* trigonal Cd₆S₃SeTe₂ in P3m1: r2SCAN+rVV10 ΔEf -0.7 eV per atom
* trigonal AgSnGaF₆ in P312, at 20 GPa: DFT-PBEsol wavenumber of the lowest-lying optical phonon at the Brillouin zone centre (negative if imaginary) -144.2 1/cm, mean clamped-ion dielectric constant 3.951, n∞ (orientational average) 1.988
* trigonal CsLiGeF₆ in P312: WC calculated minimum vertical band gap 6.209 eV
* trigonal WVS₂Se₂ in P3m1: r2SCAN+D3(BJ) ΔEf -0.9 eV per atom
* trigonal Ba₂MgF₆ in P3̄m1: mBEEF hole conductivity effective mass (directional harmonic mean) 2.018 m_e
* triclinic Cu₂Hg₂Ga₂TeS₅ in P1: PET-OMAD-S (machine-learned potential) ΔEf -0.4 eV per atom
* orthorhombic V₃Ag in Cmmm: vdW-DF3-opt1 volume per atom 14 Å³ per atom
* TaPd in P4/nmm, +1.5% biaxial strain in the (001) plane: EAM (force field) volume per atom 17 Å³ per atom
* RuGa2 in Fddd, +2% biaxial strain in the (100) plane: DFT-PBEsol energy relative to the unstrained structure 12.18 meV atom⁻¹, half-trace of the in-plane stress tensor (compression negative) 6.752 GPa
* Rb2ThBr2I4 in C2/m: PET-MAD-S 1.6 (machine-learned potential) volume per atom 44 Å³ per atom
* rhombohedral BaSrS₂O₈ in R3̄, at 10 GPa: PBEsol0+SOC calculated band gap 9.4 eV
* rhombohedral Ga₇P₃As₄ in R3m: PET-OMAD-S (machine-learned potential) volume per atom 22 Å³ per atom